First-principles data

[PBE0] o-hafnium oxide (Pca2_1), pair made of an Al-on-Hf substitution and a Ti-on-Hf substitution (remark: the host may rearrange around Al_Hf–Ti_Hf(+1)): E(0/+1) - E_VBM = 1.00 eV